At the binary-encounter-Bethe (BEB) theory on Hartree-Fock orbitals with an ωB97M-V threshold level, gaseous MoCp(allyl) (name: (allyl)(cyclopentadienyl)molybdenum) (remark: not checked against measurements; Hartree-Fock's electronic state may differ from DFT's; a ground state's spin is unsure) shows a Maxwellian electron-impact ionization rate coefficient at T_e = 2 eV of 1.5e-15 m³/s, a Maxwellian electron-impact ionization rate coefficient at T_e = 3 eV of 8.5e-15 m³/s, a Maxwellian electron-impact ionization rate coefficient at T_e = 5 eV of 4.2e-14 m³/s and a Maxwellian electron-impact ionization rate coefficient at T_e = 10 eV of 1.9e-13 m³/s.
According to binary-encounter-Bethe (BEB) theory on Hartree-Fock orbitals with an ωB97M-V threshold, gaseous Sn(CH2Ph)Cl3 (name: (benzyl)trichlorotin) (remark: not checked against measurements) has a Maxwellian electron-impact ionization rate coefficient at T_e = 2 eV of 6.3e-16 m³/s, a Maxwellian electron-impact ionization rate coefficient at T_e = 3 eV of 5.1e-15 m³/s, a Maxwellian electron-impact ionization rate coefficient at T_e = 5 eV of 3.4e-14 m³/s and a Maxwellian electron-impact ionization rate coefficient at T_e = 10 eV of 1.8e-13 m³/s.
At the binary-encounter-Bethe (BEB) theory on Hartree-Fock orbitals with an ωB97M-V threshold level, gaseous Ni(CO)2(py) (name: dicarbonyl(pyridine)nickel) (remark: not checked against measurements; its ionization threshold is unsure; Hartree-Fock's electronic state may differ from DFT's) shows a Maxwellian electron-impact ionization rate coefficient at T_e = 2 eV of 6e-16 m³/s, a Maxwellian electron-impact ionization rate coefficient at T_e = 3 eV of 3.6e-15 m³/s, a Maxwellian electron-impact ionization rate coefficient at T_e = 5 eV of 2.1e-14 m³/s and a Maxwellian electron-impact ionization rate coefficient at T_e = 10 eV of 1.1e-13 m³/s.
At the binary-encounter-Bethe (BEB) theory on Hartree-Fock orbitals with an ωB97M-V threshold level, gaseous Fe(OH)(Me-amd) (name: (N,N'-dimethylacetamidinato)(hydroxo)iron) (remark: not checked against measurements; Hartree-Fock's electronic state may differ from DFT's) shows a Maxwellian electron-impact ionization rate coefficient at T_e = 2 eV of 7e-16 m³/s, a Maxwellian electron-impact ionization rate coefficient at T_e = 3 eV of 4.2e-15 m³/s, a Maxwellian electron-impact ionization rate coefficient at T_e = 5 eV of 2.4e-14 m³/s and a Maxwellian electron-impact ionization rate coefficient at T_e = 10 eV of 1.2e-13 m³/s.